Calculations on Sr3Pd7Sb2 in P2/m with r²SCAN yield a mean Bader basin volume (Sr) of 19.0 Å³, a mean Bader basin volume (Pd) of 23.8 Å³ and a mean Bader basin volume (Sb) of 23.9 Å³. Calculations on BiNaTe2 in No. 166 with r2SCAN+rVV10 shifted to the HSE06 gap yield a refractive index at 589 nm (across c) of 5.60 and a refractive index at 589 nm (along c) of 4.17. With r²SCAN, we obtain for Ag5AsO6 in No. 12 a colour CIELAB (L*) of 47, a colour CIELAB (a*) of 3, a colour CIELAB (b*) of 1 and a colour CIELAB (C*) of 4. Calculations on Sr4PSe2Cl in No. 139 with r2SCAN+rVV10 yield a hole mass (in the ab plane) of 0.57 m_e and a hole mass (along c) of 1.4 m_e. Calculations on InAuNi2 in No. 123 with r²SCAN yield a mean interband ε2 from 800 to 2500 nm of 55. With r²SCAN, we obtain for AlIn2Mg9 in No. 123 a formation energy of -0.07 eV/atom. With HSE06, we obtain for HfIn3Y3Te8 in No. 166 a calculated band gap of 0.00 eV. Calculations on U3MnK4S12 in No. 229 with r2SCAN+rVV10 yield a volume of 25.9 Å³/atom. Calculations on AlMn3KO8 in No. 8 with r2SCAN+U yield an electron mass (along b) of 3.9 m_e and an electron mass (along a) of 14 m_e. With r²SCAN, we obtain for AgEuAs in No. 194 a log moment slope with log volume of 0.01 and a hydrostatic bulk modulus of 53.7 GPa. Calculations on AmAg3F7 in No. 8 with r²SCAN yield a mean Bader charge (Ag) of 0.83 e, a mean Bader charge (Am) of 2.62 e and a mean Bader charge (F) of -0.73 e. Calculations on AlCu3Sr2Ge4 in No. 115 with r²SCAN yield an interband ε2 (0.5 eV) of 46, an interband ε2 (0.75 eV) of 26, an interband ε2 (1 eV) of 14, an interband ε2 (1.25 eV) of 11, an interband ε2 (1.5 eV) of 9.7 and an interband ε2 (2 eV) of 10. Calculations on PtPdRh in No. 156 with r²SCAN yield an elastic constant (C11) of 348 GPa, an elastic constant (C12) of 142 GPa, an elastic constant (C13) of 126 GPa, an elastic constant (C33) of 354 GPa, an elastic constant (C44) of 72.7 GPa and an elastic constant (C14) of -27.3 GPa. Calculations on FrSH in No. 87 with r2SCAN with spin–orbit coupling yield a r2SCAN gap with the coupling of 3.83 eV. With r²SCAN, we obtain for AlAu3Sc in No. 12 a calculated band gap with spin-orbit coupling of 0.00 eV. Calculations on Sr2MnMoO6 in P21/c with r2SCAN+U yield a mean Bader basin volume (Sr) of 15.9 Å³, a mean Bader basin volume (Mn) of 9.3 Å³, a mean Bader basin volume (Mo) of 8.3 Å³ and a mean Bader basin volume (O) of 13.2 Å³. Calculations on Fe6CoIr in P4/mmm with r²SCAN (remark: metallic, and in good metals electrons carry most of the heat) yield a bulk over shear modulus of 2.12, a longitudinal sound speed of 5.84 km/s, a transverse sound speed of 3.14 km/s, a mean sound speed of 3.51 km/s, a Debye temperature of 455 K and a minimum lattice thermal conductivity of 1.3 W/(m K). With r²SCAN, we obtain for ZrCaO3 in No. 99 an energy above hull of 133 meV/atom, a cohesive energy of 6.72 eV/atom and a density of 4.20 g/cm³. When ZrCaO3 (perovskite type, Pnma) is measured, the density is 4.621 g/cm³ (X-ray cell volume). With r²SCAN, we obtain for SnAu2Ca2 in No. 15 an interband ε2 (3 eV) of 6.3 and an interband ε2 (5 eV) of 5.7. Calculations on IrTlTeO6 in No. 74 with HSE06 yield a calculated least direct gap of 1.34 eV. With r2SCAN+rVV10, we obtain for MoWZrO8 in No. 156 a mean Bader basin volume (Zr) of 10.1 Å³, a mean Bader basin volume (W) of 11.4 Å³, a mean Bader basin volume (Mo) of 10.9 Å³ and a mean Bader basin volume (O) of 16.8 Å³. Calculations on C8H18BBr2NO2 in P-1 with r2SCAN+rVV10 yield a distance to the next valence band of 0.05 eV. With r2SCAN+rVV10, we obtain for Tl2SeS4 in No. 12 a nearest neighbours (S–S) of 2.06 Å, a nearest neighbours (Se–S) of 2.55 Å and a nearest neighbours (Tl–S) of 3.17 Å. Calculations on ZrCa6O8 in No. 225 with r²SCAN yield a mean Bader basin volume (Ca) of 11.9 Å³, a mean Bader basin volume (Zr) of 9.9 Å³ and a mean Bader basin volume (O) of 16.8 Å³.